CuZnW₂O₈ (copper zinc tungsten oxide) (space group P1̄, triclinic) by r²SCAN+U → incompressibility 141 GPa
Cs2V4O9 (space group I-42d) by r2SCAN → largest site-resolved magnetic moment 0.65 μB, μ_0M 0.00 T, lowest energy among non-FM spin configurations, referenced to FM -11 meV per magnetic atom
CaPo (calcium polonide) (space group Fm3̄m, cubic) by r²SCAN+rVV10 → calculated band gap 1.72 eV
V4O5(PO4)2 (space group P1) by r²SCAN+U → average volume per atom 10.6 Å³/atom
Pt-In compound Pt₂In₃ (space group P3̄m1, trigonal), (112̄0) face by r2SCAN → work function Φ 4.57 eV
As1 Nd1 O1 Zn1 (space group P4/nmm, tetragonal) by r²SCAN+rVV10 → average volume per atom 18.2 Å³/atom
CrP2Se6 (space group R3) by r²SCAN+rVV10 → average volume per atom 24.3 Å³/atom
MnV2O4 (space group Fd-3m), (311) surface by r2SCAN (remark: may be polar) → surface energy per unit area 1.47 J m-2
Cr₃GaN (chromium gallium nitride) (space group P4̄m2, tetragonal) by r2SCAN → shear modulus of elasticity 68 GPa, tensile modulus 173 GPa
RbGe3As3 (space group Pnma) by DD-r²SCANH with spin-orbit coupling → DD-r²SCANH E_g(min. direct) − E_g(fundamental) 0.10 eV
YCo₉Si₄ (yttrium cobalt silicide) (space group I4/mcm, tetragonal) by r2SCAN → ΔH_f -0.40 eV per atom
Hf-Mn compound HfMn (space group Fd3̄m, cubic) by r2SCAN → ΔH_f -0.13 eV per atom
ScTaC (scandium tantalum carbide) (space group P3̄m1, trigonal) by r2SCAN → net magnetization 0.00 μB per atom
anti-K2NiF4-type Sr₄Sb₂O by r2SCAN → ΔH_f -1.82 eV per atom
BaPtH₆ (barium platinum hydride) (space group R3̄m, rhombohedral) by HSE06 → calculated band gap 3.92 eV
Al2 Ba1 O7 Sb2 (space group R32, rhombohedral) by HSE06 → calculated band gap 4.44 eV